Computed values

CaLa2Ir [R3m] (at 6 GPa) was studied in HSE06, where its electronic density of states near the Fermi level (within about 0.2 eV) equals 1.014 states/eV per atom and its mean Fermi speed equals 3.151 10⁵ m/s.
AuSn₂Sb [R3̄m] was studied in PET-OMat-S (machine-learned potential), where its ΔHf equals -0.10 eV atom⁻¹.